Within DFT (r2SCAN), a neutral palladium monovacancy (V(Pd)) (site 2 of 5) in MnPd₁₄Ag (space group P4/mmm) (32-atom supercell, elemental reference states) is found to have a formation energy of 1.15 eV.

Within hybrid DFT (HSE06), indium at the tin position (In(Sn)) in Sn₂Si₅Ge₇ (space group I4̄m2) (sublattice concentration 1/4) is found to have a calculated maximum bandgap in the neighbourhood of the Fermi energy of 0.231 eV and a calculated highest occupied to lowest unoccupied eigenvalue gap of 0.000 eV.

Within hybrid DFT (HSE06), a neutral molybdenum monovacancy (V(Mo)) (site 3 of 5) in Mo₁₂PtGe₃ (space group Pmmm) (32-atom simulation cell) is found to have an electronic density of states near the Fermi level (within about 0.4 eV) of 0.510 states/eV per atom.

AgSn₄Sb₅ (space group I4/mmm) was studied in PET-OMat-S (machine-learned potential), where its lowest zone-centre optic mode frequency (negative when imaginary) equals 15.50 cm^-1.

Hf₂TiCrN₄ (1 0 0) (space group I4̄m2) (film thickness 10.9 Å) was studied in WC (remark: doubtful: it includes the strain energy of another functional's geometry), where its specific surface energy equals 1.56 J m⁻².

Within hybrid DFT (HSE06), Zr₅RuCo₄ (space group P4/mmm) is found to have a net spin moment of 0.42 μB per atom.

Within DFT (r2SCAN), a neutral antimony-on-palladium antisite (Sb(Pd)) (4-fold site) in Ca₂TiPd₃Sb₄ (space group P4̄m2) (30-atom supercell, elemental reference states) is found to have a formation energy of 2.30 eV.

ordered In₀.₈Al₀.₂As₀.₂Sb₀.₈ (1 0 0) (space group Imm2) (film thickness 9.0 Å) was studied in hybrid DFT (HSE06), where its ionization potential (IP) equals 4.99 eV.

Within HISS, Li₂YO₆I (space group R3̄) is found to have a calculated direct band gap of 6.228 eV.

Within DFT (r2SCAN), Si substituting for Ga (site 3 of 6) in Ga6P5Sb (space group P3m1) (1 in 18) is found to have a substitution energy of 1.58 eV.

Cd substituting for Ti in BaTiO3 (space group Amm2) (1 in 8) was studied in DFT (r2SCAN) (remark: doubtful: the moment doesn't fit the electron count, so bands are partly filled on this k-mesh), where its total magnetic moment per cell equals 1.353 μB and its largest single-site spin moment (m_max) equals 0.161 μB.

Within DFT (PBEsol), aluminum at the zinc position (Al(Zn)) (next to 4 Te) in ordered Hg₀.₅Zn₀.₅S₀.₂₅Te₀.₇₅ (space group Cm) (sublattice concentration 1/8) is found to have a substitution energy of 0.49 eV.

β-cobalt pyroarsenate (space group C2/m) was studied in DFT (r2SCAN) (remark: doubtful), where its hole effective mass (harmonic mean over directions) equals 4.713 m_e.

Within DFT (r2SCAN), the (11-20) surface of ScS (space group P63/mmc) (5.4 Å film) is found to have a specific surface energy of 1.17 J m⁻².

Within hybrid DFT (HSE06), lead at the zinc position (Pb(Zn)) in LN-type zinc metatitanate (sublattice concentration 1/8) is found to have a unit cell dimension a of 5.161 Å, a unit-cell edge length c of 13.72 Å, a ⟨dNN⟩ (dopant site, 6-fold coordination) of 2.445 Å and an atomic volume change ΔΩ/Ω0 of 3.086 %.

Zn₂Cr₃O₈ (1 0 0) (space group C2/m) (film thickness 14.2 Å) was studied in DFT (r2SCAN), where its specific surface energy equals 0.58 J m⁻².

Beryllium at the silicon position (Be(Si)) in fluorite-type cobalt disilicide (sublattice concentration 1/32) was studied in r2SCAN+rVV10, where its electronic density of states near the Fermi level (within about 0.4 eV) equals 0.391 states/eV per atom.

ordered GaSe₀.₁₂₅S₀.₈₇₅ (space group Cm) was studied in PET-MAD-S 1.6+D3(BJ) (machine-learned potential), where its bulk modulus B equals 38 GPa.

Within DFT (r2SCAN), PbSnTe₂ (112̄0) (space group R3̄m) (film thickness 4.5 Å) is found to have a specific surface energy of 0.19 J m⁻².

The neutral boron interstitial (Bᵢ) in Ag₅Pb₂O₆ (space group P3̄1m) (26-atom supercell, elemental reference states) was studied in DFT (PBEsol), where its formation energy equals -3.15 eV.

Within DFT (r2SCAN), the (110) surface of RuCuZn2 (space group Fm-3m) (8.3 Å film) is found to have a specific surface energy of 1.61 J m⁻².

Within DFT (r2SCAN), a neutral barium monovacancy (V(Ba)) (9-fold site) in Ba₂AlTe₄ (space group P2₁/m) (28-atom simulation cell) is found to have a mean outward relaxation of the nearest neighbours around the defect of 0.065 Å and a maximum host-atom displacement of 0.936 Å.

Within DFT (LDA), MnAu₂Ag₆ (space group C2/m) is found to have an electronic density of states near the Fermi level (within about 0.2 eV) of 0.361 states/eV per atom and a largest single-site spin moment (m_max) of 3.882 μB.

Within r2SCAN+rVV10, Rb₂Cu₂ZrS₄ (0 1 0) (space group C2/m) (film thickness 7.6 Å) is found to have a calculated Eg of 1.74 eV.

Within DFT (PBEsol), ordered BeZn₀.₅Cd₀.₅S₀.₅Te₁.₅ (space group C2) is found to have a formation energy per atom of -0.41 eV/atom.

CuNi₅In₂ (space group Amm2) was studied in SevenNet-l3i5 (machine-learned potential), where its transverse elastic wave velocity in the polycrystal equals 2.010 km s⁻¹ and its Debye temperature from elastic wave velocities equals 285.8 K.

Within DFT (PBEsol), BaAg₂InSn (1 0 0) (space group Imm2) (film thickness 9.4 Å) is found to have an electronic density of states near the Fermi level (within about 0.2 eV) of 0.374 states/eV per atom.

half-Heusler ZrNiBi (1 1 0) (film thickness 4.4 Å) was studied in hybrid DFT (HSE06), where its electronic density of states near the Fermi level (within about 0.2 eV) equals 1.199 states/eV per atom.

Within HSE12s, LaPdCuGa (112̄0) (space group R3m) (film thickness 4.3 Å) is found to have a vacuum work function of 3.71 eV.

Within HSE12s, a neutral As vacancy (8-fold site) in KBe4As3 (space group P4/mmm) (32-atom cell) (remark: doubtful) is found to have a total magnetic moment per cell of 0.998 μB.

Within HISS, BaAg₄As₂ (0 0 1) (space group P4₂/mnm) (film thickness 8.6 Å) is found to have a calculated Eg of 0.00 eV.

Cs₂BaI₄ (space group C2/m) was studied in DFT (r2SCAN), where its unit cell dimension a equals 15.37 Å, its b-axis length equals 5.151 Å and its unit-cell edge length c equals 10.52 Å.